Computed values

C18H9Cl2F3N4O (space group P21) was studied in r2SCAN+rVV10, where its average Bader volume per C atom equals 9.7 Å^3, its average Bader volume per H atom equals 5.8 Å^3, its average Bader volume per O atom equals 16.1 Å^3, its average Bader volume per N atom equals 15.6 Å^3, its average Bader volume per Cl atom equals 29.1 Å^3 and its average Bader volume per F atom equals 14.9 Å^3.

Within DFT (r2SCAN), Gd₂CCl (space group No. 166) is found to have an average Bader volume per Gd atom of 18.0 Å^3, an average Bader volume per C atom of 18.9 Å^3 and an average Bader volume per Cl atom of 26.2 Å^3.